At the transition-state theory on optB88-vdW//r²SCAN+rVV10 level, the reaction [C6H13S]* + Ru(EtCp)2 → EtCp* + [C6H13S]Ru(EtCp) (Ru(EtCp)2 = bis(ethylcyclopentadienyl)ruthenium) at a full inhibitor layer of hexanethiol (bound by HexSH → C6H13S* + ½ H2; 6.1 per nm²) on clean Cu(111) (1.48 nm² slab cell, gas phase at 10 Pa) (remark: not checked against measurements; a structure isn't fully relaxed; an inhibitor lifts off the surface, over an unknown barrier; from a constrained structure, not a true saddle; its electronic state is in doubt; the final products' energy is unknown; with estimated vibrations) shows a base-10 logarithm of the per-site net rate in s⁻¹ at 150 °C, assuming no competing reactions of -70.9, a base-10 logarithm of the per-site net rate in s⁻¹ at 250 °C, assuming no competing reactions of -57.4 and a base-10 logarithm of the per-site net rate in s⁻¹ at 350 °C, assuming no competing reactions of -48.3.
At the LAK on r²SCAN geometries level, the 24 Ga atoms in InGaZnO₄ in the amorphous state (pristine, quenched model 3) (remark: such values missed their lab check; a learned potential made the glass) shows a mean abs(C_Q) of Ga-71 over all sites of 16.4 MHz, an average absolute ⁷¹Ga NQCC (C_Q) across the 20 sites bonded to 4 O atoms of 16.5 MHz and an average absolute ⁷¹Ga NQCC (C_Q) across the 4 sites bonded to 5 O atoms of 15.8 MHz.
According to rev-vdW-DF2, outward diffusion of H at the Pd(111) surface (1.7 H atoms/nm², from its most stable site 2.15 to 4.3 Å deep to that up to 2.15 Å deep) has an overall ΔE‡ (no ZPE correction) of 0.19 eV, a ZPE correction to E_a of 0.1 eV and a frequency prefactor evaluated at 300 °C of 2.8e+12 s⁻¹.
According to B2GP-PLYP-D3(BJ)//ωB97X-D3(BJ), the gas-phase dissociative electron attachment e⁻ + SiH3(CH2SiMe3) → SiH3⁻ + CH2SiMe3 (remark: not checked against measurements) has a reaction threshold energy from thermochemistry at 0 K of 2.46 eV.
According to transition-state theory on rev-vdW-DF2//r²SCAN+rVV10, HfCl4 adsorbed on a full inhibitor layer of ethanethiol (bound by EtSH + OH* → C2H5S* + H2O; 3.3 per nm²), less one molecule per cell, on amorphous HfO₂ surface with an OH density of 6.7 nm⁻² (1.19 nm² slab cell, gas phase at 10 Pa) (remark: not checked against measurements; one patch of a glass that a learned potential made; with estimated vibrations) has a log10(θ) at adsorption-desorption equilibrium for the intact molecule, 250 °C, reactions ignored of 0.0.
At the r²SCAN+rVV10 level, the band of the antisymmetric Si-H stretch of SiH3 bonded to Ge (one mode per cell) at the reacting site after the step SiH4(g) → SiH3* + H* (at two bonded surface atoms (bare Ge and bare Ge)) on otherwise H-covered Si(110) (1.3 nm² cell) (remark: the product may have lower forms) shows a ⟨d⟩ of the stretching bonds of 1.481 Å and an interatomic force constant along the bond axis, from the Cartesian Hessian of 17.0 eV/Å².
At the ωB97X-D3(BJ) level, gaseous BH2(OSiMe3) (name: (trimethylsiloxy)borane) shows a zero-point vibrational energy (ZPVE) of 3.744 eV.
According to harmonic transition-state theory on rev-vdW-DF2, the surface reaction Al(CH₃CH(CH₃)O)Cl₂(ads) → AlCl₂(ads) + CH₃CH(CH₃)O(ads) on Al-terminated γ-TiAl(110) (remark: this method missed its lab check on barriers) has a log10 k_f(200 °C) in s⁻¹ of 4.4, a log10 k_f(300 °C) in s⁻¹ of 6.0, a log10 k_f(400 °C) in s⁻¹ of 7.0, a log10 of the reverse rate coefficient in s⁻¹ per surface site at 300 °C, for unit coverages of the reacting species of 8.9 and a log10 of the reactive sticking coefficient at 300 °C of 0.0.
At the r²SCAN level, a Ga atom (neighbours O at 1.94, 1.94, 1.97 and 2.11 Å; H at 1.55 Å; nearest metal Ga at 2.88 Å; 1.55 Å from the defect) at interstitial H (charge -1; as H on metal; nearest metals Ga at 1.6 Å, Ga at 2.4 Å, Ga at 2.9 Å, Ga at 3.0 Å and Zn at 3.1 Å) in a-GaZnO (Ga:Zn = 5:1) (remark: such values missed their lab check; a learned potential made the glass; usually not the lowest form at this charge) shows a quadrupole interaction constant C_Q of the ⁷¹Ga nucleus of -35.5 MHz and an asymmetry η_Q of the quadrupole coupling tensor of 0.76.
According to r²SCAN+rVV10, La-doped wurtzite GaN with La on 25% of cation sites (σ = 0, single SQS configuration, Ga₃₆La₁₂N₄₈) has an average QTAIM atomic charge of Ga of 1.61 e, an average QTAIM atomic charge of La of 1.84 e and an average QTAIM atomic charge of N of -1.67 e.
According to optB88-vdW//rev-vdW-DF2, *SiI₃N(CH₃)₂ → *N(CH₃)₂ + *SiI₃ on the Si-terminated (111) facet of C54-TiSi₂ (remark: not checked against measurements) has a Δ_rE for separately adsorbed species of -0.79 eV.
At the LDA + Kubo-Greenwood on PBEsol geometries level, randomly distributed substitutional Si on Ti sites in Si1 Ti1 (Pnma) (6% of Ti sites, equivalent to 3.1 per 100 total lattice sites, no thermal vibrations, isotropic average) (remark: not checked against measurements; may be somewhat high, as the method gives the perfect crystal a resistivity too; the host has few or slow carriers, so it may be off severalfold) shows an electrical resistivity in the T → 0 limit of 138 μΩ cm and a residual electrical resistivity normalized by defect concentration of 44 μΩ cm per % of sites.
At the r²SCAN+rVV10 level, the reaction O-H* + MoO2Cl2 → O-MoO2Cl* + HCl at a full inhibitor layer of dichlorodimethylsilane (bound by SiMe2Cl2 + H* → SiC2H6Cl* + HCl; 2.8 per nm²), less one molecule per cell, on amorphous SiO₂ surface with an OH density of 4.1 nm⁻² (1.45 nm² surface unit cell) (remark: one patch of a glass that a learned potential made; the slab has a lower form) shows a transition-state Bader charge of the reacting O atom of -1.41 e, a transition-state Bader charge of the reacting H atom of 0.51 e, a transition-state Bader charge of the reacting Mo atom of 2.55 e and a transition-state Bader charge of the reacting Cl atom of -0.55 e.
At the HSE06 on r²SCAN geometries level, Si₃Ge in the P-4m2 structure with 4.17% B occupancy of the Si sublattice (1.5×10²¹ cm⁻³) (ordered alloy, periodic array of neutral dopants, site beside 4 Si, at the undoped r2SCAN lattice, site symmetry -42m, no spin-orbit coupling) (remark: this method missed its lab check; another form is close in energy, and other methods may prefer it) shows a hole conductivity effective mass of 0.374 m0 and a Drude plasma frequency of 2.36 eV.
At the optB88-vdW//rev-vdW-DF2 level, the step Ru(OH)* + H* ⟶ H₂O* + Ru* on the Ru(0001) slab (remark: the same calculation in rev-vdW-DF2 missed its lab check; the saddle is only one stage's, and another may be higher; DFT didn't follow the whole path) shows a transition-state energy relative to the separately adsorbed reactants of 1.43 eV.
According to r²SCAN+rVV10, dimethylamine (DMA) on clean Ir(111) (molecular adsorption, coverage 0.98 nm⁻²) (remark: this method missed its lab check) has an adsorption energy, negative when adsorption is favourable of -1.73 eV.
At the B3LYP-D4/C-PCM level, the aqueous cleavage of the Si-H bond of Si(OSiH3)2(SiH3)-H (a cluster model of silicon's native oxide) by HF (3 further explicit waters, etchant at 1 mol/L, associative path) (remark: this method missed its lab check) shows a ΔG at 25 °C from the lower to the upper of the two points defining the ωB97M-V barrier of 90.3 kJ mol⁻¹.
According to r²SCAN+rVV10//rev-vdW-DF2, conversion of the ring species cyclo[C(CH₂CH₃)CH₂CH₂CHCHCH]* to cyclo[C(CH₂CH₃)CH₂CHCHCHCH]* with release of H* onto Mo(111) (remark: the same calculation in rev-vdW-DF2 missed its lab check) has a transition-state energy relative to the adsorbed reactant of 0.31 eV and an E_a,app (from the gas-phase reactant) of -2.60 eV.
At the ωB97M-V//r²SCAN+rVV10 level, hexafluoroacetylacetone (enol) adsorbed on bare monoclinic ZrO2(-111) (molecular adsorption, coverage 0.75 nm⁻²) (remark: not checked against measurements; at best metastable, as a reacted form is lower in r2SCAN+rVV10) shows an adsorption energy, negative when adsorption is favourable of -2.74 eV.
According to rev-vdW-DF2//r²SCAN+rVV10, the reaction Zr* + 4 F* + Hacac(g) → Zr vacancy + ZrF3(acac)(g) + HF(g) at a top Zr atom (originally bonded to 6 F) on beta-ZrF₄ (-111) (surface unit cell of 1.80 nm²) (remark: r2SCAN+rVV10 missed its lab check on which materials etch) has a ΔE_rxn per atom removed (overall reaction) of 1.90 eV.
At the PBE0-D3(BJ)/SMD//B3LYP-D4 level, the aqueous cleavage of the Sb-O bond of Sb(OH)2-OSb(OH)2 (a cluster model of the native oxide of a III-V compound of Sb) by HF with H3O⁺ (3 further explicit waters, etchant at 1 mol/L, its parts already together, associative path) (remark: this method missed its lab check; no saddle was found, so a constrained structure stands in for it) shows an activation free energy ΔG‡ from the isolated reactants to TS1 at 25 °C (H transfer with formation of the Sb-F bond) of 18.4 kJ mol⁻¹ and a Gibbs free energy of TS3 (Sb-O bond cleavage) relative to the separated reactants at 25 °C of -7.0 kJ mol⁻¹.
According to r²SCAN with HSE06 band edges, germanium replacing aluminum in wurtzite AlN (P6₃mc) (at the chemical-potential limit giving the lowest formation energy, Δμ(Ge) = 0 eV, Δμ(Al) = -2.23 eV (elemental references)) (remark: an unsure finite-size correction; not checked against measurements) has a formation energy at the VBM for charge state -3 of 19.58 eV.
According to r²SCAN + Landauer transport, the Σ11 (332)[1-10] symmetric tilt grain boundary in bcc Nb (remark: this method missed its lab check; may not be converged) has an ASR (area-specific resistance) of 0.506 fΩ m², a mean electron reflectance of 48.7 % and an area-normalised Landauer conductance, G/A of 0.9615 ×10¹⁵ S/m².
According to RPBE//r²SCAN+rVV10, the etch step (*C)3SiH + H2O(g) → (*C)3Si(OH) + H2(g) (H2O replacing H) on H-terminated 4H-SiC(0001) (one H per surface Si atom) (0.98 nm² supercell) (remark: not checked against measurements; on the hexagonally stacked one of this polytype's two terraces) has a reactant adsorption energy (negative if bound) of 0.02 eV, an E(separated products) − E(separated reactants) of -0.61 eV, an energy of the adsorbed products relative to the separated reactants of -0.61 eV and an energy required to desorb the volatile reaction product of 0.00 eV.
At the r²SCAN level, V_O defect in the interface region of a-Al₂O₃ on a-InGa₃Zn₂O₈ (2.3 Å into the amorphous InGa3Zn2O8 from interface 2, total charge +1, reaction: H in the O vacancy → the vacancy + H on a nearby anion) (remark: one path at one site in one model; not checked against measurements) shows a forward reaction barrier of 1.24 eV.
According to r²SCAN ΔSCF, gold replacing aluminum in alpha-Al₂O₃ (R-3c) (charge +2, atom: Al with 6 O at 1.80 to 2.10 Å, 2.8 Å from the defect) (remark: such values missed their lab check, which had only other elements) has an Al 2p BE shift vs. pristine crystal of 1.22 eV, an Al 2p initial-state CLS vs. defect-free bulk of 1.28 eV and a final-state relaxation contribution to the Al 2p BE shift from the perfect-lattice value of -0.06 eV.
At the scalar-relativistic r²SCAN level, a neutral Co atom interacting with a neutral Nb atom in vacuum (lowest electronic state located, positive if the negative end points away from Nb) shows a dipole moment at R = 1.2 Å of 2.18 D, a dipole moment at R = 1.3 Å of 1.74 D, a dipole moment at R = 1.4 Å of 1.79 D, a dipole moment at R = 1.5 Å of 1.79 D, a dipole moment at R = 1.6 Å of 1.77 D and a dipole moment at R = 1.8 Å of 1.72 D.
According to r²SCAN+rVV10, a wurtzite Al₀.₆₇Sc₀.₃₃N(0001) film sandwiched between N-terminated ZrN(111) electrodes under short-circuit conditions (single-domain ordered alloy film of 8 cation planes, less abundant cation in zigzag chains, atomically sharp contacts to rock-salt ZrN strained to the film, first plane at the interface P points away from) (remark: not checked against measurements; an electrode reconstructed) has a LDOS at E_F (cation plane 1) of 2.9e-05 per eV per cation, a LDOS at E_F (cation plane 2) of 2.6e-06 per eV per cation, a LDOS at E_F (cation plane 3) of 6.3e-07 per eV per cation, a LDOS at E_F (cation plane 4) of 8e-07 per eV per cation, a LDOS at E_F (cation plane 5) of 6.4e-06 per eV per cation and a LDOS at E_F (cation plane 6) of 2.3e-05 per eV per cation.
According to PBEsol, the layered Ruddlesden-Popper perovskite Ba₂TiO₄ ((001) film at 0% biaxial strain, space group Fmm2, the ideal Ruddlesden-Popper cell's axes a ≤ b, single domain at 0 K and fixed strain) (remark: the same calculation in r2SCAN+rVV10 missed its lab check; functionals disagree on whether it's polar; the cell is polar, so this may be a frozen ferroelectric's response) has a smallest principal value of the zero-frequency dielectric tensor of 21.0, a median eigenvalue of the static permittivity tensor ε_s of 114 and a largest principal component of the total (electronic + ionic) static dielectric tensor of 189.
At the r²SCAN with semicore states level, an O atom (bonded to 2 In, 1 Ga and 1 Zn at 1.94 to 2.24 Å) (the 2nd highest in coupling of 3 such) in amorphous phase of In-Ga-Zn-O with 2:2:1 cation stoichiometry (pristine, quenched model 1) (remark: such values missed their lab check; a learned potential made the glass) shows a nuclear quadrupole coupling constant C_Q of ¹⁷O of 1.83 MHz.
At the a collision-limit estimate on ωB97M-V//PBE0-D3(BJ) level, the gas-phase reaction InH2I → InHI + H (remark: not checked against measurements) shows an upper limit of log10 k∞ (k∞ in s⁻¹) at 200 °C of -15.1, an upper limit of log10 k∞ (k∞ in s⁻¹) at 300 °C of -9.5 and an upper limit of log10 k∞ (k∞ in s⁻¹) at 400 °C of -5.6.
At the RPBE//r²SCAN+rVV10 level, the reaction Cl(g) → Cl(surface) on initially unpassivated TiN(100) with chlorine adsorbed to an areal density of 5.6 atoms/nm² (surface unit cell of 0.71 nm²) (remark: not checked against measurements) shows a mean reaction energy between zero coverage and this coverage of -3.28 eV.